crystal & system & functional & remark & minimum bond distance r_min(Ru–Ru) [Å] & length of the longest ruthenium–ruthenium bond [Å] & d(Ru–Si_ads) [Å] \\
\hline
Ru(0001)-(2×2) with 0.25 ML of O in hcp sites & surface Ru atom (bonded to 9 Ru, and to Si of the adsorbate; 1.2 Å below the adsorbate-free surface's top heavy atom) beside reacted SiMeCl3 (split into CH3ClSi (on O and Ru) and 2 × Cl (on Ru)), adsorbed at an areal density of 0.99/nm² & r2SCAN+rVV10 & other products may be lower & 2.54 & 2.79 & 2.34 \\